Simulation summary

OH-terminated α-cristobalite SiO2(101) with 4.9 single Si-OH groups per nm², band of the N-C stretch of CH3 bonded to N (mixed with the C-C stretch of CH3 bonded to C; one mode per cell) at the reacting site before the step O-Hf(NEtMe)(OH)2* + H2O → O-Hf(OH)3* + HNEtMe (earlier: Hf(NEtMe)4 binds at O-H and loses NEtMe as HNEtMe, then H2O replaces the grafted group's NEtMe with OH, releasing HNEtMe (twice)), 1.6 nm² cell by PBEsol (remark: not checked against measurements) => per-cell infrared absorption intensity for light polarized normal to the surface 130 km/mol